Simulation summary

Pb4S3Se (P21/m), (010) surface, 4.2 Å film | HISS+SOC | calculated Eg (direct) 2.304 eV
BaAl₂Si₂ (I4/mmm), Va_Al×, 25-atom cell, from the pure elements | HSE06 (remark: doubtful: it includes the strain energy of another functional's geometry) | E_f 1.40 eV
NbPt₁₂Al₃ (P4/mmm), Va_Al× (site 2 of 2), 32-atom cell | HISS | near-Fermi-level density of states (DOS, window half-width ≈ 0.4 eV) 0.432 states/eV per atom
Y₅Sc₄In₄ (I4/m) | PBEsol (remark: without LO-TO splitting) | top zone-centre optical mode 222 cm⁻¹
TiNiAl₅ (P4/mmm) | PET-OMat-S (machine-learned potential) | mean atomic volume 15.5 A^3/atom
GdPtP, film with its surfaces parallel to the (112̄0) planes, about 10 Å thick | PBEsol | calculated E_gap 0.00 eV
ScIn₂Al₂N₅ (Cm) | LDA | calculated largest energy gap near the Fermi level 1.925 eV | calculated occupied-unoccupied gap 1.925 eV
CaPt₃B (P6̄m2), C_B, 1 in 6 | LDA | near-Fermi-level density of states (DOS, window half-width ≈ 0.4 eV) 0.257 states/eV per atom
Hf₃Si (I4/mmm) | LDA | near-Fermi-level density of states (DOS, window half-width ≈ 0.4 eV) 0.882 states/eV per atom
HfSiS (P4/nmm), Siᵢ×, 24-atom cell, from the pure elements | PET-OMAD-S (machine-learned potential) | E_f 4.69 eV
Fe2CoNi (R3m), (11-20) surface, 6.2 Å film | HISS (remark: doubtful: it includes the strain energy of another functional's geometry) | γ_surf 1.43 J/m²
HfZrN (P2/m) | RPA@r2SCAN | formation energy referenced to the P3̄m1 phases of Hf₂N and Zr₂N -1.246 meV atom⁻¹
Sr2Zn7Al (C222), Ba substituting for Sr, 1 in 6 | HSE03 | near-Fermi-level density of states (DOS, window half-width ≈ 0.4 eV) 0.443 states/eV per atom
SrIn4Ga3 (P4/mmm), Al substituting for Ga (5-fold site), 1 in 12 | r2SCAN | near-Fermi-level density of states (DOS, window half-width ≈ 0.4 eV) 0.313 states/eV per atom
Mg₃Ag₂Al₇ (R3̄m), Sn_Al (7-fold site), 1 in 28 | optB88-vdW (remark: doubtful: it includes the strain energy of another functional's geometry) | substitutional energy 0.58 eV
HgZn4SSe4 (R3m), As substituting for Se (site 1 of 4), 1 in 12 | r2SCAN | substitutional energy 2.00 eV